DFT results

crystal; case; theory; remark; partial charge of the attacked indium from Bader analysis [e]; Bader effective charge of the departing O atom [e]; Bader charge of the nitrogen from the molecule [e]; QTAIM charge of the transferred H atom [e]
InGaZnO4 in the amorphous state; reaction In-O + NH3 → In-NH2 + H-O of one molecule with one In-O bond, initial state, molecule next to a typical 2.14 Å bond, attacked In [6 O], leaving O [1 Ga, 2 In, 120° and 131° to the bond]; r2SCAN+rVV10; "a learned potential made the glass; other bonds change too"; 1.94; -1.29; -1.33; 0.43